Zr₂RuPtBi₂ in #122 was studied in r²SCAN, where its mh* (ab plane) equals 0.69 m_0 and its c-axis hole effective mass equals 0.78 m_0.

Within r2SCAN+rVV10, Tl2SrZrSe4 in P2/m is found to have a hole mass 7° off the c-axis of 0.15 m_0, a hole effective mass along [010] of 0.42 m_0 and a hole effective mass at 7° from the a* axis of 0.45 m_0.

Within r2SCAN+U, BaUCl₆ in #148 is found to have a mh* (ab plane) of 27 m_0 and a c-axis hole effective mass of 38 m_0.

Rb3K2IO6 in C2/m was studied in r²SCAN, where its effective mass of holes in a direction inclined at 4° to [101] equals 5.3 m_0, its effective mass of holes in a direction inclined at 4° to [10−1] equals 11 m_0 and its hole effective mass along [010] equals 37 m_0.

Within r2SCAN+rVV10, C₃₉H₃₁NO₄S in #1 is found to have a hole eff. mass (4° from a) of 45 m_0.

Within r2SCAN+rVV10, TlYIn₂Br₆ in #146 is found to have a mh* (ab plane) of 3.8 m_0 and a c-axis hole effective mass of 2.6 m_0.

Within r²SCAN, K₂LiAl₃F₁₂ in #166 is found to have a mh* (ab plane) of 12 m_0 and a c-axis hole effective mass of 4.5 m_0.

Within r²SCAN, NaSiON in #29 is found to have an effective hole mass parallel to a of 2.1 m_0, a c-axis hole effective mass of 4.3 m_0 and a hole effective mass along [010] of 7.8 m_0.